AuCd3 (Pm-3m) by PBEsol -> mass density 11.57 g cm⁻³, average nearest-neighbor distance 3.004 Å, unit cell dimension a 4.248 Å, mean Cd-site bond distance (CN = 12) 3.004 Å [experimental value: AuCd3 (Cu3P type, P63cm): density = 10.88 g/cm³ (X-ray density, X-ray diffraction)]